Computed values

According to r2SCAN on HSE06 geometries, the tantalum-strontium pair (Ta_Zr–Sr_Zr) in monoclinic zirconium(IV) oxide [P2₁/c, no. 14] (defect charge -2, electron spin 1/2, point symmetry ~C1) has a sum of O atomic spin populations of 0.25 electrons, a sum of Sr atomic spin populations of 0.00 electrons, a sum of Ta atomic spin populations of 0.57 electrons and a sum of Zr atomic spin populations of 0.18 electrons.
According to DD-PBE0 on HSE06 geometries, tungsten substituting for tin (W_Sn) in rutile tin(IV) oxide (charge +1, spin 1/2, about D2h symmetry) (remark: sensitive to the k-mesh) has a sum of O atomic spin populations of 0.18 electrons, a sum of Sn atomic spin populations of 0.07 electrons and a sum of W atomic spin populations of 0.75 electrons.
According to DD-PBE0 on HSE06 geometries, tin substituting for yttrium (Sn_Y) in cubic yttrium sesquioxide (0 charge state, spin-1/2, at the Y site with 6 O neighbors at an average distance of 2.28 Å, near-S₆ symmetry) (remark: this charge is never the stable one) has a sum of O atomic spin populations of 0.58 electrons, a sum of Sn atomic spin populations of 0.35 electrons and a sum of Y atomic spin populations of 0.07 electrons.